Computed values

## hydroxylated α-cristobalite SiO₂(101) (single silanols, 4.9 OH/nm²), band of the O-H stretch of OH bonded to Hf (the highest in wavenumber of 3 such; one mode per cell) at the reacting site before the step Hf-O-H* + SiCl4 → Hf-O-SiCl3* + HCl (earlier: HfCl4 binds at O-H and loses Cl as HCl, then H2O replaces the grafted group's Cl with OH, releasing HCl (three times)), in-plane cell area of 1.6 nm²
DFT (PBEsol) results
remark: such values missed their lab check in r2SCAN+rVV10
harmonic wavenumber: 3828 cm-1

## beta-silicon nitride (space group P6₃/m), Hf_Si–C_Si complex, charge +1, C1 symmetry, local vibrational mode: the highest of 3, mainly a stretch of N-C
HSE06 at r2SCAN's lattice results
harmonic wavenumber: 1386 cm-1

## 4H-silicon carbide, Hᵢ–O_C complex, 4H polytype, charge +1, C1 symmetry, local vibrational mode: the 3rd highest of 4, a bend or wag of H across its bonds to Si and Si
DFT (r2SCAN) results
remark: the structure may be metastable in r2SCAN; may lie within the host's longitudinal optical band
harmonic wavenumber: 1011 cm-1

## clean Si(001)-(2×1) surface, band of the antisymmetric deformation of SiH3 bonded to Ge (2 modes per cell) at the reacting site after the step SiH4(g) → SiH3* + H* (at neighbouring atoms of two dimers in one row (bare Ge and bare Ge)), in-plane cell area of 2.4 nm²
rev-vdW-DF2 results
remark: the product may have lower forms
harmonic wavenumber (intensity-weighted mean): 905 cm-1

## gaseous [(LiF)2]⁺, doublet, cation of: lithium fluoride dimer
ωB97X-D3(BJ) results
harmonic wavenumber (mode 1 of 6 in ascending order): 156 cm-1
harmonic wavenumber (mode 2 of 6 in ascending order): 270 cm-1
harmonic wavenumber (mode 3 of 6 in ascending order): 351 cm-1
harmonic wavenumber (mode 4 of 6 in ascending order): 448 cm-1
harmonic wavenumber (mode 5 of 6 in ascending order): 530 cm-1
harmonic wavenumber (mode 6 of 6 in ascending order): 573 cm-1

## clean monoclinic HfO₂(-111) surface, band of the C-H stretch of CH3 bonded to N (mixed with the symmetric C-H stretch of CH3 bonded to Si; the 2nd highest in wavenumber of 3 such; one mode per cell) at the reacting site after the step SiMe3(NMe2) → SiMe3* + NMe2*, in-plane cell area of 1.3 nm²
DFT (PBEsol) results
remark: such values missed their lab check in r2SCAN+rVV10; the product may have lower forms
harmonic wavenumber: 2938 cm-1

## alpha-aluminium oxide (space group R-3c), C_O–C_O complex, charge -2, C1 symmetry, local vibrational mode: the highest of 2 found about its light atoms, shared by the defect's C and C
PBEsol at r2SCAN's lattice results
remark: its lab check passed, but had no case like this
harmonic wavenumber: 991 cm-1

## 2H-MoS2 (space group P63/mmc), interstitial H next to interstitial H, 2H polytype, at the measured lattice, charge 0, Ci symmetry, local vibrational mode: the 3rd highest of 4, mainly a rattling of the whole H2 molecule
DFT (PBEsol) results
harmonic wavenumber: 611 cm-1

## wurtzite GaN (space group P63mc), B on Ga's site, charge 0, C3v symmetry, local vibrational mode: the 2nd highest of 4, degenerate
PBEsol at r2SCAN's lattice results
remark: may lie within the host's longitudinal optical band
harmonic wavenumber: 741 cm-1

## diamond(111) with one C–H bond at each surface C atom, band of the antisymmetric deformation of CH3 bonded to Si (6 modes per cell) at the reacting site after the step C-H* + SiMe3(NMe2) → C-SiMe3* + HNMe2, in-plane cell area of 0.9 nm²
DFT (PBEsol) results
remark: the product may have lower forms
harmonic wavenumber (intensity-weighted mean): 1389 cm-1

## baddeleyite (zirconium oxide), Hᵢ–Ta_Zr complex, charge 0, C1 symmetry, local vibrational mode: the 2nd highest of 3
RPBE at r2SCAN's lattice results
harmonic wavenumber: 1222 cm-1

## bare AlN(10-10), band of the rock of CH3 bonded to Si (the 3rd highest in wavenumber of 3 such; one mode per cell) at the reacting site after the step SiMe3(NMe2) → SiMe3* + NMe2*, in-plane cell area of 0.9 nm²
rev-vdW-DF2 results
remark: the product may have lower forms
harmonic wavenumber: 767 cm-1

## HfZrO4 (space group Pc), Y on Zr's site next to interstitial H, polar orthorhombic phase, Hf and Zr in alternate (001) planes, charge 0, C1 symmetry, local vibrational mode: the 3rd highest of 3, a bend or wag of H across its bond to O
PBEsol at r2SCAN's lattice results
remark: may lie within the host's longitudinal optical band
harmonic wavenumber: 814 cm-1

## gaseous HfBr2, name: hafnium dibromide
ωB97X-D3(BJ) results
harmonic wavenumber (mode 1 of 4 in ascending order): 15 cm-1
harmonic wavenumber (mode 2 of 4 in ascending order): 17 cm-1
harmonic wavenumber (mode 3 of 4 in ascending order): 230 cm-1
harmonic wavenumber (mode 4 of 4 in ascending order): 288 cm-1

## zinc-blende GaP (space group F-43m), O on P's site next to Zn on Ga's site, charge 0, C3v symmetry, local vibrational mode: the highest of 2, 2-fold degenerate
PBEsol at r2SCAN's lattice results
remark: may lie within the host's longitudinal optical band
harmonic wavenumber (64-site cell, one k-point): 411 cm-1

## gaseous LaHCl2, name: dichlorohydridolanthanum
ωB97X-D3(BJ) results
harmonic wavenumber (mode 1 of 6 in ascending order): 60 cm-1
harmonic wavenumber (mode 2 of 6 in ascending order): 150 cm-1
harmonic wavenumber (mode 3 of 6 in ascending order): 319 cm-1
harmonic wavenumber (mode 4 of 6 in ascending order): 331 cm-1
harmonic wavenumber (mode 5 of 6 in ascending order): 426 cm-1
harmonic wavenumber (mode 6 of 6 in ascending order): 1416 cm-1

## gaseous TeO2F, name: fluorodioxotellurium
ωB97X-D3(BJ) results
harmonic wavenumber (mode 1 of 6 in ascending order): 151 cm-1
harmonic wavenumber (mode 2 of 6 in ascending order): 213 cm-1
harmonic wavenumber (mode 3 of 6 in ascending order): 263 cm-1
harmonic wavenumber (mode 4 of 6 in ascending order): 592 cm-1
harmonic wavenumber (mode 5 of 6 in ascending order): 639 cm-1
harmonic wavenumber (mode 6 of 6 in ascending order): 939 cm-1

## gaseous GeOCl2⁺, doublet, cation of: dichlorooxogermanium
ωB97X-D3(BJ) results
harmonic wavenumber (mode 1 of 6 in ascending order): 141 cm-1
harmonic wavenumber (mode 2 of 6 in ascending order): 170 cm-1
harmonic wavenumber (mode 3 of 6 in ascending order): 173 cm-1
harmonic wavenumber (mode 4 of 6 in ascending order): 479 cm-1
harmonic wavenumber (mode 5 of 6 in ascending order): 578 cm-1
harmonic wavenumber (mode 6 of 6 in ascending order): 797 cm-1

## clean Co(0001) surface, band of the wag of CH2 bonded to C and S (mixed with the rock of CH3 bonded to C; one mode per cell) at the reacting site after the step EtSH → SEt* + H* (EtSH dissociates at a bond to H), in-plane cell area of 0.8 nm²
DFT (PBEsol) results
remark: such values missed their lab check in r2SCAN+rVV10; the product may have lower forms
harmonic wavenumber: 1182 cm-1

## gaseous AlH2F, name: fluorodihydridoaluminium
ωB97X-D3(BJ) results
harmonic wavenumber (mode 1 of 6 in ascending order): 552 cm-1
harmonic wavenumber (mode 2 of 6 in ascending order): 635 cm-1
harmonic wavenumber (mode 3 of 6 in ascending order): 775 cm-1
harmonic wavenumber (mode 4 of 6 in ascending order): 845 cm-1
harmonic wavenumber (mode 5 of 6 in ascending order): 1991 cm-1
harmonic wavenumber (mode 6 of 6 in ascending order): 1999 cm-1

## zinc blende SiGe, Cᵢ, an ordered alloy, charge -1, Cs symmetry, local vibrational mode: the highest of 3
RPBE at r2SCAN's lattice results
harmonic wavenumber (64-site cell, one k-point): 1030 cm-1

## monoclinic gallia, Hᵢ–Mg_Ga complex, charge 0, at a 6-fold site of Ga, C1 symmetry, local vibrational mode: the highest of 2, mainly a stretch of O-H
RPBE at r2SCAN's lattice results
remark: rough, as the stretch pulls hard on its neighbours
harmonic wavenumber: 3234 cm-1

## gaseous AsF2⁻, singlet, anion of: arsenic difluoride
ωB97X-D3(BJ) results
harmonic wavenumber (mode 1 of 3 in ascending order): 233 cm-1
harmonic wavenumber (mode 2 of 3 in ascending order): 542 cm-1
harmonic wavenumber (mode 3 of 3 in ascending order): 581 cm-1